[r2SCAN] ordered Cd0.8Hg0.2Se (P3m1), (0001) in-plane biaxial strain of +2.4%: energy relative to the unstrained cell = 7.898 meV/atom, mean in-plane stress, positive in tension = 1.894 GPa
[PBEsol] orthorhombic Ba2LaCu3O7, (001) in-plane biaxial strain of -1.6%: energy relative to the unstrained cell = 6.503 meV/atom, mean in-plane stress, positive in tension = -4.685 GPa